According to r2SCAN meta-GGA, the (110) surface of Co4Pt in I4/m (12.0 Å film) (remark: doubtful: it includes the strain energy of another functional's geometry) has a γ_surf of 2.46 J/m2.
At the r2SCAN meta-GGA level, copper phosphide (CuP2) in P21/c, #14 shows a separation of the closest pair of atoms of 2.191 Å.
According to r2SCAN meta-GGA, Sb(Pb) (site 1 of 2) in lead tin selenide (Pb3SnSe4) in Pmn21, #31 (substituted fraction x = 1/12) has a calculated HOMO-LUMO energy gap ΔE_HL of 0.000 eV.
According to r2SCAN meta-GGA, Nb(i)⁰ in magnesium niobium oxide (Mg2Nb2O7) in P-1, #2 (supercell size: 44 atoms) has a total magnetization of the cell of 1 μ_B and a largest local spin magnetic moment μ_spin of 0.466 μ_B.